We ran DFT (PBEsol) on Mg2CdZnO4 in P-4m2 (-1% uniaxial strain along [001]) and found that its strain energy per atom is 0.181 meV per atom and its axial stress under uniaxial loading (tensile positive) is -0.402 GPa.
When Ta3VW4 in Cmmm is calculated with r2SCAN meta-GGA, the calculated energy band gap is 0.0 eV.